Within scalar-relativistic r2SCAN, an isolated pair of neutral Sr and Nb atoms (lowest electronic state found) is found to have an energy of the next electron configuration found above the lowest (0.5 Å apart) of 0.65 eV, an energy of the next electron configuration found above the lowest (0.6 Å apart) of 0.82 eV, an energy of the next electron configuration found above the lowest (0.7 Å apart) of 0.44 eV, an energy of the next electron configuration found above the lowest (0.8 Å apart) of 0.28 eV, an energy of the next electron configuration found above the lowest (0.9 Å apart) of 0.02 eV and an energy of the next electron configuration found above the lowest (1 Å apart) of 0.47 eV.
an isolated Na⁰–Co⁰ atom pair (best candidate found for the electronic ground state) was studied in scalar-relativistic r2SCAN, where its energy of the next electron configuration found above the lowest (0.3 Å apart) equals 0.73 eV, its energy of the next electron configuration found above the lowest (1.2 Å apart) equals 0.28 eV, its energy of the next electron configuration found above the lowest (1.3 Å apart) equals 0.52 eV, its energy of the next electron configuration found above the lowest (1.4 Å apart) equals 0.91 eV, its energy of the next electron configuration found above the lowest (1.5 Å apart) equals 0.82 eV and its energy of the next electron configuration found above the lowest (1.6 Å apart) equals 0.65 eV.
an isolated pair of neutral As and Lu atoms (lowest electronic state found) was studied in scalar-relativistic r2SCAN, where its energy of the next electron configuration found above the lowest (1.1 Å apart) equals 0.94 eV, its energy of the next electron configuration found above the lowest (1.2 Å apart) equals 0.34 eV, its energy of the next electron configuration found above the lowest (1.3 Å apart) equals 0.14 eV, its energy of the next electron configuration found above the lowest (1.4 Å apart) equals 0.53 eV, its energy of the next electron configuration found above the lowest (1.5 Å apart) equals 0.40 eV and its energy of the next electron configuration found above the lowest (1.6 Å apart) equals 0.30 eV.
an isolated In⁰–Os⁰ atom pair (best candidate found for the electronic ground state) was studied in scalar-relativistic r2SCAN, where its energy of the next electron configuration found above the lowest (0.4 Å apart) equals 0.21 eV, its energy of the next electron configuration found above the lowest (0.45 Å apart) equals 0.46 eV, its energy of the next electron configuration found above the lowest (1 Å apart) equals 0.62 eV, its energy of the next electron configuration found above the lowest (1.1 Å apart) equals 0.68 eV, its energy of the next electron configuration found above the lowest (1.2 Å apart) equals 0.93 eV and its energy of the next electron configuration found above the lowest (1.4 Å apart) equals 0.94 eV.
Within scalar-relativistic r2SCAN, an isolated pair of neutral Be and Cu atoms (lowest electronic state found) is found to have an energy of the next electron configuration found above the lowest (0.9 Å apart) of 0.05 eV, an energy of the next electron configuration found above the lowest (1 Å apart) of 0.26 eV, an energy of the next electron configuration found above the lowest (1.1 Å apart) of 0.44 eV, an energy of the next electron configuration found above the lowest (1.2 Å apart) of 0.61 eV, an energy of the next electron configuration found above the lowest (1.3 Å apart) of 0.78 eV and an energy of the next electron configuration found above the lowest (1.4 Å apart) of 0.95 eV.
an isolated pair of neutral Ga and Nb atoms (lowest electronic state found) was studied in scalar-relativistic r2SCAN, where its energy of the next electron configuration found above the lowest (0.3 Å apart) equals 0.58 eV, its energy of the next electron configuration found above the lowest (0.35 Å apart) equals 0.58 eV, its energy of the next electron configuration found above the lowest (0.6 Å apart) equals 0.23 eV, its energy of the next electron configuration found above the lowest (0.7 Å apart) equals 0.02 eV, its energy of the next electron configuration found above the lowest (0.8 Å apart) equals 0.01 eV and its energy of the next electron configuration found above the lowest (0.9 Å apart) equals 0.29 eV.
Within scalar-relativistic r2SCAN, an isolated Cl⁰–Cd⁰ atom pair (best candidate found for the electronic ground state) (remark: the basis may hold a barely bound electron too tightly) is found to have an energy of the next electron configuration found above the lowest (0.45 Å apart) of 0.81 eV.
an isolated Fe⁰–Ga⁰ atom pair (best candidate found for the electronic ground state) was studied in scalar-relativistic r2SCAN, where its energy of the next electron configuration found above the lowest (1.3 Å apart) equals 0.86 eV, its energy of the next electron configuration found above the lowest (1.4 Å apart) equals 0.91 eV, its energy of the next electron configuration found above the lowest (1.5 Å apart) equals 0.52 eV, its energy of the next electron configuration found above the lowest (1.6 Å apart) equals 0.30 eV, its energy of the next electron configuration found above the lowest (1.8 Å apart) equals 0.02 eV and its energy of the next electron configuration found above the lowest (2 Å apart) equals 0.48 eV.
an isolated Cl⁰–Mo⁰ atom pair (best candidate found for the electronic ground state) was studied in scalar-relativistic r2SCAN, where its energy of the next electron configuration found above the lowest (0.25 Å apart) equals 0.37 eV, its energy of the next electron configuration found above the lowest (0.3 Å apart) equals 0.69 eV, its energy of the next electron configuration found above the lowest (0.35 Å apart) equals 0.97 eV, its energy of the next electron configuration found above the lowest (0.4 Å apart) equals 0.07 eV, its energy of the next electron configuration found above the lowest (0.45 Å apart) equals 0.09 eV and its energy of the next electron configuration found above the lowest (0.5 Å apart) equals 0.55 eV.
Within scalar-relativistic r2SCAN, an isolated Si⁰–Xe⁰ atom pair (best candidate found for the electronic ground state) is found to have an energy of the next electron configuration found above the lowest (0.6 Å apart) of 0.02 eV, an energy of the next electron configuration found above the lowest (0.7 Å apart) of 0.02 eV, an energy of the next electron configuration found above the lowest (0.8 Å apart) of 0.04 eV, an energy of the next electron configuration found above the lowest (0.9 Å apart) of 0.13 eV and an energy of the next electron configuration found above the lowest (1 Å apart) of 0.70 eV.
an isolated Co⁰–Hg⁰ atom pair (best candidate found for the electronic ground state) was studied in scalar-relativistic r2SCAN, where its energy of the next electron configuration found above the lowest (1.4 Å apart) equals 0.22 eV, its energy of the next electron configuration found above the lowest (1.6 Å apart) equals 0.17 eV, its energy of the next electron configuration found above the lowest (1.8 Å apart) equals 0.11 eV, its energy of the next electron configuration found above the lowest (2 Å apart) equals 0.13 eV and its energy of the next electron configuration found above the lowest (2.2 Å apart) equals 0.10 eV.
an isolated Al⁰–Xe⁰ atom pair (best candidate found for the electronic ground state) was studied in scalar-relativistic r2SCAN, where its energy of the next electron configuration found above the lowest (3.5 Å apart) equals 0.34 eV.
Within scalar-relativistic r2SCAN, an isolated Cr⁰–Xe⁰ atom pair (best candidate found for the electronic ground state) is found to have an energy of the next electron configuration found above the lowest (1.3 Å apart) of 0.20 eV, an energy of the next electron configuration found above the lowest (1.8 Å apart) of 0.26 eV, an energy of the next electron configuration found above the lowest (2 Å apart) of 0.27 eV, an energy of the next electron configuration found above the lowest (2.2 Å apart) of 0.58 eV and an energy of the next electron configuration found above the lowest (2.4 Å apart) of 0.79 eV.
Within scalar-relativistic r2SCAN, an isolated pair of neutral Ni and Ag atoms (lowest electronic state found) is found to have an energy of the next electron configuration found above the lowest (0.4 Å apart) of 0.21 eV, an energy of the next electron configuration found above the lowest (0.45 Å apart) of 0.01 eV, an energy of the next electron configuration found above the lowest (1 Å apart) of 0.60 eV, an energy of the next electron configuration found above the lowest (1.1 Å apart) of 0.47 eV, an energy of the next electron configuration found above the lowest (1.2 Å apart) of 0.74 eV and an energy of the next electron configuration found above the lowest (1.3 Å apart) of 0.89 eV.
an isolated Sn⁰–La⁰ atom pair (best candidate found for the electronic ground state) was studied in scalar-relativistic r2SCAN, where its energy of the next electron configuration found above the lowest (0.35 Å apart) equals 0.77 eV, its energy of the next electron configuration found above the lowest (0.6 Å apart) equals 0.17 eV, its energy of the next electron configuration found above the lowest (0.7 Å apart) equals 0.12 eV, its energy of the next electron configuration found above the lowest (0.8 Å apart) equals 0.40 eV, its energy of the next electron configuration found above the lowest (0.9 Å apart) equals 0.09 eV and its energy of the next electron configuration found above the lowest (1 Å apart) equals 0.12 eV.
an isolated O⁰–Se⁰ atom pair (best candidate found for the electronic ground state) was studied in scalar-relativistic r2SCAN, where its energy of the next electron configuration found above the lowest (0.6 Å apart) equals 0.43 eV and its energy of the next electron configuration found above the lowest (0.7 Å apart) equals 0.71 eV.